{"compound": "bare monoclinic HfO2(-111)", "system": "O atom (bonded to C, and to Hf of the surface; O-C 1.27 Å, O-surface Hf 2.17 Å) of intact adsorbed W(CO)6, coverage 0.76 per nm²", "method": "r²SCAN ΔSCF on r²SCAN+rVV10 geometries", "remark": "its lab check passed, but had no case like this", "O 1s core-level binding energy (CLBE, from the surface's pre-adsorption vacuum level, aligned to one measured peak) [eV]": 536.50, "ΔEB(O 1s) relative to the substrate line [eV]": 1.02, "O 1s initial-state shift vs. the substrate line [eV]": 0.40, "final-state contribution to the O 1s core-level shift relative to the substrate peak [eV]": 0.62}
{"compound": "OH-terminated α-cristobalite SiO2(101) bearing 4.9 single Si–OH groups per square nanometer", "system": "O atom (in C4H12NO3Si; bonded to H and O; accepting an H bond from O, donating an H bond to O) of the adsorbed product of the step O-SiH2(NHtBu)* + O3 → O-SiH(NHtBu)(OOOH)* (earlier: SiH2(NHtBu)2 binds at O-H and loses NHtBu as tBuNH2), coverage = 0.61/nm2", "method": "HSE06 ΔSCF on r²SCAN+rVV10 geometries", "remark": "its lab check passed, but had no case like this; the product may have lower forms; less sure, as electrons probably drifted into a level that the hole pulls down", "O 1s core-level binding energy (CLBE, from the surface's pre-adsorption vacuum level, aligned to one measured peak) [eV]": 539.58, "ΔEB(O 1s) relative to the substrate line [eV]": 1.63}
{"compound": "hydroxylated α-Al2O3(0001), with 15.3 bridging OH per nm²", "system": "O atom (in a molecule with no bond to the surface; bonded to C; accepting 2 H bonds from O) of intact adsorbed butanal, coverage 0.73 per nm²", "method": "r²SCAN ΔSCF on r²SCAN+rVV10 geometries", "remark": "less sure, as electrons probably drifted into a level that the hole pulls down", "O 1s core-level binding energy (CLBE, from the surface's pre-adsorption vacuum level, aligned to one measured peak) [eV]": 536.69, "ΔEB(O 1s) relative to the substrate line [eV]": 2.45, "final-state contribution to the O 1s core-level shift relative to the substrate peak [eV]": 0.29}
{"compound": "ZnO(0001) (wurtzite, hydroxylated, 5.6 bridging OH/nm²)", "system": "surface O atom (bonded to H and Zn, and to Al of the adsorbate; 0.7 Å above the adsorbate-free surface's top heavy atom) beside reacted AlEt3 (split into C4H10Al (on O) and C2H5 (on Zn)), coverage = 0.92/nm2", "method": "PBEsol ΔSCF on r²SCAN+rVV10 geometries", "remark": "its lab check passed, but had no case like this; the slab has an unscreened polarization field; the slab's own field lowers the top's lines by roughly 0.2 eV against the substrate's; other products may be lower", "O 1s core-level binding energy (CLBE, from the surface's pre-adsorption vacuum level, aligned to one measured peak) [eV]": 535.40, "ΔEB(O 1s) relative to the substrate line [eV]": 1.88}